r2SCAN meta-GGA predicts that WIr8 [I4/mmm] has a width of the photon-energy range with hyperbolic dispersion of 0.00 eV and a mean ε2 over 800–2500 nm (interband only, no Drude term) of 82.
r2SCAN meta-GGA predicts that Sr2Ag5Zn12 [R-3m] has a width of the photon-energy range with hyperbolic dispersion of 0.00 eV and a mean ε2 over 800–2500 nm (interband only, no Drude term) of 63.
r2SCAN meta-GGA predicts that Hf2NbCo2 [Immm] has a width of the photon-energy range with hyperbolic dispersion of 0.00 eV and a mean ε2 over 800–2500 nm (interband only, no Drude term) of 47.
r2SCAN meta-GGA gives YPd4Al8 [I4/mmm] a width of the photon-energy range with hyperbolic dispersion of 0.00 eV and a mean ε2 over 800–2500 nm (interband only, no Drude term) of 33.
r2SCAN meta-GGA predicts that Ba2AgGa3 [Fmmm] has a width of the photon-energy range with hyperbolic dispersion of 0.00 eV and a mean ε2 over 800–2500 nm (interband only, no Drude term) of 27.
r2SCAN+rVV10 predicts that Ba5YS6 [C2/m] has a width of the photon-energy range with hyperbolic dispersion of 0.00 eV and a mean ε2 over 800–2500 nm (interband only, no Drude term) of 0.83.
r2SCAN meta-GGA gives LiSc3Ru2 [P4/mmm] a width of the photon-energy range with hyperbolic dispersion of 0.00 eV and a mean ε2 over 800–2500 nm (interband only, no Drude term) of 19.
r2SCAN meta-GGA gives Sc5Ga4 [C2/m] a width of the photon-energy range with hyperbolic dispersion of 0.00 eV and a mean ε2 over 800–2500 nm (interband only, no Drude term) of 39.
r2SCAN meta-GGA gives Ca2Au4Zn3In [P-4m2] a width of the photon-energy range with hyperbolic dispersion of 0.00 eV and a mean ε2 over 800–2500 nm (interband only, no Drude term) of 50.
r2SCAN meta-GGA predicts that Y3Mg3PtZn2 [P-62m] has a width of the photon-energy range with hyperbolic dispersion of 0.00 eV and a mean ε2 over 800–2500 nm (interband only, no Drude term) of 33.
r2SCAN+rVV10 gives Ca4BiAsN [I4mm] a width of the photon-energy range with hyperbolic dispersion of 0.05 eV and a mean ε2 over 800–2500 nm (interband only, no Drude term) of 10.
r2SCAN meta-GGA gives SrMgZn [P2_1/c] a width of the photon-energy range with hyperbolic dispersion of 0.00 eV and a mean ε2 over 800–2500 nm (interband only, no Drude term) of 44.
r2SCAN meta-GGA predicts that CaYIrGa [Amm2] has a width of the photon-energy range with hyperbolic dispersion of 0.00 eV and a mean ε2 over 800–2500 nm (interband only, no Drude term) of 38.
r2SCAN meta-GGA gives Sc3Pd2Zn4 [C2/m] a width of the photon-energy range with hyperbolic dispersion of 0.00 eV and a mean ε2 over 800–2500 nm (interband only, no Drude term) of 34.
r2SCAN meta-GGA gives MnFe3 [I4/mmm] a width of the photon-energy range with hyperbolic dispersion of 0.00 eV and a mean ε2 over 800–2500 nm (interband only, no Drude term) of 50.
r2SCAN meta-GGA gives SrPdPt2Si2 [P-3m1] a width of the photon-energy range with hyperbolic dispersion of 1.89 eV and a mean ε2 over 800–2500 nm (interband only, no Drude term) of 24.
r2SCAN meta-GGA gives ordered LaGa0.5Al3.5 [P4mm] a width of the photon-energy range with hyperbolic dispersion of 0.00 eV and a mean ε2 over 800–2500 nm (interband only, no Drude term) of 42.
r2SCAN meta-GGA gives YPd4Ga2Al [R-3m] a width of the photon-energy range with hyperbolic dispersion of 0.00 eV and a mean ε2 over 800–2500 nm (interband only, no Drude term) of 32.
r2SCAN meta-GGA gives SrMg9Ag2 [I41/amd] a width of the photon-energy range with hyperbolic dispersion of 0.00 eV and a mean ε2 over 800–2500 nm (interband only, no Drude term) of 56.
r2SCAN meta-GGA predicts that BaNi6P2 [P4/mmm] has a width of the photon-energy range with hyperbolic dispersion of 0.00 eV and a mean ε2 over 800–2500 nm (interband only, no Drude term) of 40.
r2SCAN meta-GGA gives Mg3In4Sn [C2/m] a width of the photon-energy range with hyperbolic dispersion of 0.00 eV and a mean ε2 over 800–2500 nm (interband only, no Drude term) of 50.
r2SCAN meta-GGA gives Hf2MoAl3 [R-3m] a width of the photon-energy range with hyperbolic dispersion of 0.00 eV and a mean ε2 over 800–2500 nm (interband only, no Drude term) of 39.
r2SCAN meta-GGA gives Pd2BiSb [Pbcm] a width of the photon-energy range with hyperbolic dispersion of 0.00 eV and a mean ε2 over 800–2500 nm (interband only, no Drude term) of 47.
r2SCAN meta-GGA predicts that Ba2AuZn2 [C2/m] has a width of the photon-energy range with hyperbolic dispersion of 0.00 eV and a mean ε2 over 800–2500 nm (interband only, no Drude term) of 39.
r2SCAN meta-GGA gives CaRh3Sn2 [P6mm] a width of the photon-energy range with hyperbolic dispersion of 0.00 eV and a mean ε2 over 800–2500 nm (interband only, no Drude term) of 18.
r2SCAN meta-GGA predicts that PdPtZn4 [C2/m] has a width of the photon-energy range with hyperbolic dispersion of 0.00 eV and a mean ε2 over 800–2500 nm (interband only, no Drude term) of 19.
r2SCAN meta-GGA gives Ca6PtAg [Amm2] a width of the photon-energy range with hyperbolic dispersion of 0.00 eV and a mean ε2 over 800–2500 nm (interband only, no Drude term) of 32.
r2SCAN meta-GGA gives YNiRh [Imma] a width of the photon-energy range with hyperbolic dispersion of 0.00 eV and a mean ε2 over 800–2500 nm (interband only, no Drude term) of 48.
r2SCAN meta-GGA gives YRuCu [Cmcm] a width of the photon-energy range with hyperbolic dispersion of 0.00 eV and a mean ε2 over 800–2500 nm (interband only, no Drude term) of 36.
r2SCAN meta-GGA gives La2Ag3Zn [Pmm2] a width of the photon-energy range with hyperbolic dispersion of 0.00 eV and a mean ε2 over 800–2500 nm (interband only, no Drude term) of 45.
r2SCAN meta-GGA predicts that Ca2MgIn2 [P4/mbm] has a width of the photon-energy range with hyperbolic dispersion of 0.00 eV and a mean ε2 over 800–2500 nm (interband only, no Drude term) of 33.
r2SCAN meta-GGA predicts that Ca3Ag4Zn4 [C2/m] has a width of the photon-energy range with hyperbolic dispersion of 0.00 eV and a mean ε2 over 800–2500 nm (interband only, no Drude term) of 42.